DFT results

MACE-MPA-0 (machine-learned potential) predicts that orthorhombic GaLaO3 (Imma) has an energy relative to the R-3c structure of -0.63 meV/atom.
PET-OMat-S (machine-learned potential) predicts that hexagonal Cd2AsI (P-6m2) has a formation energy of -0.17 eV/atom.
r²SCAN predicts that hexagonal LiNaS2 (P6_3/mmc) has a calculated smallest direct gap of 1.743 eV.
PET-OMat-S (machine-learned potential) predicts that nickeline (NiAs) (P6_3/mmc) (+1% (10-10) biaxial strain) has a lowest optical phonon at the zone centre (negative if imaginary) of 118.7 cm⁻¹.
GFN1-xTB (tight binding) predicts that monoclinic TiS3 (P2_1/m) (+1.5% (001) biaxial strain) (remark: doubtful) has an electron effective mass of 1.08 m_e.
Tersoff (force field) gives GeSi3 (P2/m) a lowest optical phonon at the zone centre (negative if imaginary) of 133.3 cm⁻¹.
GGA-PBEsol predicts that In2NP (R3m) has a formation energy of 0.06 eV/atom.
SCAN gives monoclinic NiTiTe4 (P2/m) (remark: doubtful: it includes the strain energy of another functional's geometry) a formation energy of -0.40 eV/atom.